DFT results

When Ba<sub>3</sub>Al<sub>2</sub>Bi<sub>4</sub> [C2/c] is calculated with r2SCAN+rVV10, the energy above the convex hull is 30 meV atom⁻¹, the atomisation energy per atom is 3.47 eV atom⁻¹, the theoretical density is 6.36 g/cm³ and the formation energy with SOC is -0.744 eV atom⁻¹.
When Ca2Pt2GaGe3 [Cm] is calculated with r2SCAN meta-GGA, the B<sub>0</sub> is 67 GPa.
We ran r2SCAN+rVV10 on bcc Sb and found that its ħω_p (intraband, unscreened) is 11.67 eV, its energy of the lowest-lying plasmon is 16.00 eV, its localised surface plasmon Q factor (−ε<sub>1</sub>/ε<sub>2</sub>) for 633 nm light is 1.4, its percentage of solar radiation absorbed by an opaque slab is 13 %, its fraction of daylight transmitted by a 10-nm-thick film is 9 % and its average interband contribution to Im(ε) in the 800–2500 nm range is 22.
When Tl<sub>2</sub>CuNbS<sub>4</sub> [Fddd] is calculated with r2SCAN+rVV10, the average Bader charge of Tl is 0.66 e, the average Bader charge of Cu is 0.47 e, the average Bader charge of Nb is 1.83 e and the average Bader charge of S is -0.91 e.
When V<sub>12</sub>Cr [R-3m] is calculated with r2SCAN meta-GGA, the average Bader charge of V is 0.08 e and the average Bader charge of Cr is -0.93 e.
We ran r2SCAN meta-GGA on Zr<sub>4</sub>AuGa [P4/mcc] and found that its stiffness matrix element C<sub>11</sub> is 164 GPa, its stiffness matrix element C<sub>12</sub> is 112 GPa, its stiffness matrix element C<sub>13</sub> is 92.3 GPa, its stiffness matrix element C<sub>33</sub> is 152 GPa, its stiffness matrix element C<sub>44</sub> is 55.8 GPa and its stiffness matrix element C<sub>66</sub> is 17.6 GPa.
We ran r2SCAN+rVV10 on Cs<sub>2</sub>KTlO<sub>3</sub> [C2/m] and found that its calculated minimum direct band gap is 2.13 eV and its calculated E<sub>g</sub> (with SOC) is 2.05 eV.
We ran r2SCAN meta-GGA on Sc<sub>8</sub>NiZn<sub>2</sub> [C2/m] and found that its stiffness matrix element C<sub>46</sub> is 2.5 GPa.